1. monoclinic ordered Cd2SnSe1.5S2.5 in Pm: r2SCANh (remark: doubtful: it includes the strain energy of another functional's geometry) energy of mixing ΔE_mix (reference states: Cd2SnSe4 and Cd2SnS4, both in space group I-42m) 2.294 meV per atom